DFT results

DFT (PBEsol) predicts that Cd1 O6 Te1 Ti1 [P312] has a bulk modulus B of 123 GPa. DFT (PBEsol) predicts that Cs2NaRhF6 [Fm-3m] (+3% biaxial strain in the (001) plane) has a lowest optical phonon frequency at Γ (imaginary shown as negative) of 65.26 cm⁻¹, an ε∞ (isotropic average) of 2.572, a directionally averaged long-wavelength refractive index of 1.604 and a refractive index difference ne − no of -0.005.